First-principles data

We ran G0W0 from r2SCAN (with r2SCAN's spin-orbit coupling added) on MgTlLiSe₃ [Cm, No. 8] and found that its computed lowest direct G₀W₀ quasiparticle gap including SOC is 2.31 eV and its lowest direct bandgap relative to the fundamental bandgap (one-shot GW with spin-orbit interaction) is 0.00 eV.

We ran r2SCAN on the (101̄1) surface of Cu₃Pt₄Mn [R3̄m, No. 166] (slab: large) and found that its ΔE_F* (r2SCAN) is -0.277 eV.

We ran r2SCAN on a neutral O vacancy in Sr2ScGaO5 [Ima2] and found that its change in total cell magnetization due to one vacancy is 0.00 μB.

When the (0001) surface of NaNi2Al [P63/mmc] (no spin) is calculated with r2SCAN, the work function Φ is 2.1 eV.